{"compound": "BaGe3Te2Se2", "space_group": "Pm", "method": "PBEsol", "remark": "doubtful: the cell and its end members may not have kept one structure", "energy relative to the composition-weighted average of BaGe₃Se₄ and BaGe₃Te₄ in their Pm forms [meV per atom]": -17.12}